First-principles data

amorphous SiO2 with 4.1 OH per nm², reaction O-H* + O-AlMe(OiPr)* → (O)2Al(OiPr)* + CH4 (later ligand exchange; following O-H* + AlMe2(OiPr) → O-AlMe(OiPr)* + CH4; the grafted Al is bonded to one O and one OH of the surface), 1.45 nm² cell
functional: transition-state theory on ωB97M-V//r²SCAN+rVV10 with a CCSD(T) cluster correction
remark: r2SCAN+rVV10 missed its lab check on barriers; a higher saddle may lie on the way; one patch of a glass that a learned potential made
lg(k/s⁻¹) at 100 °C: -0.3
lg(k/s⁻¹) at 200 °C: 2.4
lg(k/s⁻¹) at 300 °C: 4.1
lg(k/s⁻¹) at 400 °C: 5.3

otherwise H-covered Si(001)-2×1, reaction SiH3CH3(g) → SiH3* + CH3* (dissociative adsorption; SiH3 goes to the Ge atom and CH3 to the Si atom) at the two atoms of one dimer (bare Si and bare Ge), 2.36 nm² cell
functional: transition-state theory on r²SCAN+rVV10
remark: this method missed its lab check on barriers
log10 k (s⁻¹) for barrier crossing from the adsorbed state, 800 °C: 5.5
log10 k (s⁻¹) for barrier crossing from the adsorbed state, 1000 °C: 6.6

Nb(110) with its terrace covered by 4.9 Cl per nm², etch step *NbCl2 + *Cl → NbCl3(g) (the Nb is an adatom, and takes Cl from the terrace), lateral cell area of 1.23 nm²
functional: transition-state theory on RPBE//r²SCAN+rVV10
remark: not checked against measurements; the products lie above the transition state; the saddle may be that of another motion
log10[k(25 °C)/s⁻¹] for crossing the barrier: 4.7
log10[k(250 °C)/s⁻¹] for crossing the barrier: 8.2
log10[k(600 °C)/s⁻¹] for crossing the barrier: 10.0

Si(100)-(2×1):H with one H on each dimer atom, etch step (*Si)SiF3 → *SiF + SiF2(g) (SiF2 leaving; once the site has reacted with 2 HF), lateral cell area of 1.18 nm²
functional: transition-state theory on ωB97M-V//r²SCAN+rVV10
remark: r2SCAN+rVV10 missed its lab check on barriers
log10[k(25 °C)/s⁻¹] for crossing the barrier: -21.7
log10[k(250 °C)/s⁻¹] for crossing the barrier: -6.5
log10[k(600 °C)/s⁻¹] for crossing the barrier: 1.5

In0.25Ga0.75N(000-1) surface with hydrogen adatoms, reaction Mg(C5H5)2(g) + H* → MgC5H5* + C5H6(g) (exchange with a surface group; the molecule's C atom bonds to the surface group's H atom, and the rest of the molecule stays on the surface) at a surface N atom, θ_H = 0.75 ML, cell area 1.11 nm²
functional: transition-state theory on HSE06-D3(BJ)//r²SCAN+rVV10
remark: not checked against measurements; a higher saddle may lie on the way; a lower path may exist; one random arrangement of the alloy
log10 k (s⁻¹) for barrier crossing from the adsorbed state, 700 °C: 0.4
log10 k (s⁻¹) for barrier crossing from the adsorbed state, 900 °C: 2.6
log10 k (s⁻¹) for barrier crossing from the adsorbed state, 1100 °C: 4.2

stepped 4H-SiC(0001) surface with bilayer steps, H-terminated except at the reaction site, reaction F* + H* → HF(g) (recombinative desorption) at two neighbouring atoms of a step's edge (C-F and C-H), 2.62 nm² slab cell
functional: transition-state theory on rev-vdW-DF2//r²SCAN+rVV10
remark: r2SCAN+rVV10 missed its lab check on barriers; a higher saddle may lie on the way; a spin crossing wasn't calculated; other bonds change too; the surface rearranged as it relaxed
lg(k/s⁻¹) at 1100 °C: 3.8
lg(k/s⁻¹) at 1350 °C: 5.5
lg(k/s⁻¹) at 1600 °C: 6.7

β-Si3N4(0001) with 6.0 NH2 and 6.0 NH per nm², reaction Ru(dmbd)(CO)3 → Ru(dmbd)(CO)2* + CO (neutral ligand's displacement; dmbd = 2,3-dimethylbutadiene), 1.50 nm² cell
functional: transition-state theory on rev-vdW-DF2//r²SCAN+rVV10
remark: not checked against measurements
log10 k (s⁻¹) for barrier crossing from the adsorbed state, 100 °C: -8.6
log10 k (s⁻¹) for barrier crossing from the adsorbed state, 200 °C: -4.1
log10 k (s⁻¹) for barrier crossing from the adsorbed state, 300 °C: -1.2
log10 k (s⁻¹) for barrier crossing from the adsorbed state, 400 °C: 0.9

otherwise clean Ge(001)-2×1, reaction GeH3* → GeH2* + H* (decomposition of an adsorbed fragment; the group's H moves to a surface Ge atom that is bonded to its site, and its Ge atom bonds to a surface Ge atom that is bonded to its site) at neighbouring atoms of two dimers in one row (Ge-GeH3 and Ge-H), 2.56 nm² cell
functional: transition-state theory on rev-vdW-DF2//r²SCAN+rVV10
remark: r2SCAN+rVV10 missed its lab check on barriers; a state with two lone dangling bonds may have a lower, spin-polarized form
lg(k/s⁻¹) at 300 °C: 8.4
lg(k/s⁻¹) at 400 °C: 8.9
lg(k/s⁻¹) at 500 °C: 9.4

Cl-covered Si(001)-2×1, strained by +1.5% in its plane, reaction Sn (second layer) + Si (top layer) → Sn (top layer) + Si (second layer) (direct exchange between the top two layers; the two bonded atoms swap places directly, with no adatom or vacancy to help), 2.44 nm² cell
functional: transition-state theory on rev-vdW-DF2//r²SCAN+rVV10
remark: not checked against measurements
lg(k/s⁻¹) at 400 °C: -8.9
lg(k/s⁻¹) at 600 °C: -3.8
lg(k/s⁻¹) at 800 °C: -0.5
lg(k/s⁻¹) at 1000 °C: 1.7

uncovered Mo(110) surface, reaction WF4* → WF3* + F* (further dissociation; following WF6 → WF5* + F* and then WF5* → WF4* + F*; the grafted W is bonded to four Mo of the surface), 1.12 nm² slab cell
functional: transition-state theory on r²SCAN+rVV10
remark: not checked against measurements
lg(k/s⁻¹) at 100 °C: 3.6
lg(k/s⁻¹) at 200 °C: 5.5
lg(k/s⁻¹) at 300 °C: 6.8
lg(k/s⁻¹) at 400 °C: 7.6

bare rutile TiO2(110), etch step *OH + *OH → *O + H2O(g) (H2O forming from OH and a neighbouring OH; once the site has reacted with 2 HF), 1.15 nm² cell
functional: transition-state theory on RPBE//r²SCAN+rVV10
remark: not checked against measurements; sensitive to the slab's thickness; the initial surface may have a lower form; the products lie above the transition state
log10[k(25 °C)/s⁻¹] for crossing the barrier: -4.2
log10[k(250 °C)/s⁻¹] for crossing the barrier: 3.2
log10[k(600 °C)/s⁻¹] for crossing the barrier: 7.1

AlN(10-10), with one NH2 on each top Al and one H on each top N, reaction N-H* + Sn(NMe2)4 → N-Sn(NMe2)3* + HNMe2 (first ligand exchange), 0.93 nm² cell
functional: transition-state theory on ωB97M-V//r²SCAN+rVV10
remark: r2SCAN+rVV10 missed its lab check on barriers; a higher saddle may lie on the way; a lower path may exist; crowded by its periodic images
log10 k (s⁻¹) for barrier crossing from the adsorbed state, 100 °C: 0.4
log10 k (s⁻¹) for barrier crossing from the adsorbed state, 200 °C: 3.0
log10 k (s⁻¹) for barrier crossing from the adsorbed state, 300 °C: 4.7
log10 k (s⁻¹) for barrier crossing from the adsorbed state, 400 °C: 5.9

hydroxylated monoclinic HfO2(-111), with 2.3 terminal OH and 2.3 bridging OH per nm², reaction O-H* + Si2Cl6 → O-Si(SiCl3)Cl2* + HCl (first ligand exchange; SiCl3 = trichlorosilyl), 1.31 nm² cell
functional: transition-state theory on ωB97M-V//r²SCAN+rVV10
remark: r2SCAN+rVV10 missed its lab check on barriers; a higher saddle may lie on the way; the saddle may be that of another motion
decadic logarithm of the kinetic constant in 1/s for an intermediate crossing the barrier at 100 °C: 2.9
decadic logarithm of the kinetic constant in 1/s for an intermediate crossing the barrier at 200 °C: 5.1
decadic logarithm of the kinetic constant in 1/s for an intermediate crossing the barrier at 300 °C: 6.6
decadic logarithm of the kinetic constant in 1/s for an intermediate crossing the barrier at 400 °C: 7.6

H-precovered Si0.75Ge0.25(001)-(2×1), reaction site excepted, reaction Cl* + H* → HCl(g) (recombinative desorption) at neighbouring atoms of two dimers in one row (Si-Cl and Si-H), 2.41 nm² slab cell
functional: transition-state theory on rev-vdW-DF2//r²SCAN+rVV10
remark: r2SCAN+rVV10 missed its lab check on barriers; a lower path may exist; one random arrangement of the alloy; the saddle may be that of another motion
lg(k/s⁻¹) at 400 °C: -7.1
lg(k/s⁻¹) at 600 °C: -2.1
lg(k/s⁻¹) at 800 °C: 1.1
lg(k/s⁻¹) at 1000 °C: 3.2

α-Al2O3(0001), hydroxylated, 15.3 bridging OH groups/nm², reaction O-AlMe2* + O3 → O-AlMe(OOOMe)* (oxidant's insertion; following O-H* + AlMe3 → O-AlMe2* + CH4; the grafted Al is bonded to one O and one OH of the surface), 1.37 nm² slab cell
functional: transition-state theory on ωB97M-V//r²SCAN+rVV10
remark: not checked against measurements; a barrierless path may exist; a lower path may exist; a spin crossing wasn't calculated; its electronic state is in doubt; one determinant describes ozone poorly; the surface has already gained unpaired spins
log10 k (s⁻¹) for barrier crossing from the adsorbed state, 100 °C: 6.8
log10 k (s⁻¹) for barrier crossing from the adsorbed state, 200 °C: 7.9
log10 k (s⁻¹) for barrier crossing from the adsorbed state, 300 °C: 8.6
log10 k (s⁻¹) for barrier crossing from the adsorbed state, 400 °C: 9.1

clean (2×2)-reconstructed GaN(0001) with gallium adatoms, reaction GaCl3(g) → GaCl2* + Cl* (dissociative adsorption; GaCl2 goes to the Ga adatom and Cl to the Ga rest atom) at an adatom and the nearest rest atom (bare Ga and bare Ga), 1.05 nm² slab cell
functional: transition-state theory on RPBE//r²SCAN+rVV10
remark: r2SCAN+rVV10 missed its lab check on barriers; the saddle may be that of another motion
log10 k (s⁻¹) for barrier crossing from the adsorbed state, 700 °C: 10.6
log10 k (s⁻¹) for barrier crossing from the adsorbed state, 900 °C: 10.9
log10 k (s⁻¹) for barrier crossing from the adsorbed state, 1100 °C: 11.2

W(110) with its terrace covered by 0.9 O per nm², etch step *WO2 + *O → WO3(g) (the W is an adatom, and takes O from the terrace), lateral cell area of 1.13 nm²
functional: transition-state theory on r²SCAN+rVV10
remark: not checked against measurements; a higher saddle may lie on the way; the products lie above the transition state
log10[k(25 °C)/s⁻¹] for crossing the barrier: -6.1
log10[k(250 °C)/s⁻¹] for crossing the barrier: 2.3
log10[k(600 °C)/s⁻¹] for crossing the barrier: 6.7

fluorinated β-Ga2O3(010), with 11.6 F per nm², ligand transfer F* + HCOOH → HCOO* + HF, which hands HCOO to a top Ga atom (originally bonded to 3 F and 2 O), 1.37 nm² cell
functional: transition-state theory on r²SCAN+rVV10
remark: this method missed its lab check on barriers; a lower path may exist; the barrier may be largely the molecule's release from another site; the saddle may be that of another motion; the surface is metastable, as it has a lower form
log10 k (k in s⁻¹) at 150 °C, starting from the adsorbed state: 0.7
log10 k (k in s⁻¹) at 250 °C, starting from the adsorbed state: 3.0
log10 k (k in s⁻¹) at 350 °C, starting from the adsorbed state: 4.6

β-ZrF4 (100) surface, ligand transfer F* + AlH(CH3)2 → H* + AlF(CH3)2, which hands H to a top Zr atom (originally bonded to 6 F), lateral cell area of 1.54 nm²
functional: transition-state theory on rev-vdW-DF2//r²SCAN+rVV10
remark: r2SCAN+rVV10 missed its lab check on barriers; a higher saddle may lie on the way; a lower path may exist; the products lie above the transition state
log10 k (k in s⁻¹) at 150 °C, starting from the adsorbed state: 5.8
log10 k (k in s⁻¹) at 250 °C, starting from the adsorbed state: 7.1
log10 k (k in s⁻¹) at 350 °C, starting from the adsorbed state: 7.9

otherwise clean Si(001)-2×1 with one As atom occupying the closest equivalent top site that is not bonded to the site, reaction Cl* + H* → HCl(g) (recombinative desorption) at the two atoms of one dimer (Si-Cl and Si-H), 2.36 nm² slab cell
functional: transition-state theory on RPBE//r²SCAN+rVV10
remark: r2SCAN+rVV10 missed its lab check on barriers; the products lie above the transition state; the saddle may be that of another motion
lg(k/s⁻¹) at 400 °C: -4.0
lg(k/s⁻¹) at 600 °C: 0.3
lg(k/s⁻¹) at 800 °C: 3.0
lg(k/s⁻¹) at 1000 °C: 4.9

uncovered Ir(111) surface, reaction WF5* → WF4* + F* (further dissociation; following WF6 → WF5* + F*; the grafted W is bonded to three Ir of the surface), 1.02 nm² slab cell
functional: transition-state theory on rev-vdW-DF2//r²SCAN+rVV10
remark: not checked against measurements
log10(k/s⁻¹) from the start of the reaction path at 100 °C: 9.9
log10(k/s⁻¹) from the start of the reaction path at 200 °C: 10.4
log10(k/s⁻¹) from the start of the reaction path at 300 °C: 10.8
log10(k/s⁻¹) from the start of the reaction path at 400 °C: 11.0

GaAs(110), with one OH on each top Ga and one H on each top As, etch step *Ga + *OH + HF(g) + HF(g) → *Ga-F + HF(g) + H2O(g) (HF turning OH into H2O, with a second HF as the proton's relay), lateral cell area of 1.35 nm²
functional: transition-state theory on HSE06-D3(BJ)//r²SCAN+rVV10
remark: not checked against measurements; the products lie above the transition state; the surface is metastable, as it has a lower form
log10 k (k in s⁻¹) at 25 °C, starting from the adsorbed state: 8.8
log10 k (k in s⁻¹) at 250 °C, starting from the adsorbed state: 10.0
log10 k (k in s⁻¹) at 600 °C, starting from the adsorbed state: 10.6